Simulation summary

## Te2SeSO8 (space group Cm, no. 8)
B1WC results
remark: doubtful: it includes the strain energy of another functional's geometry
alloy formation enthalpy from the Ima2 parent compounds TeSO4 and TeSeO4: -0.681 meV/atom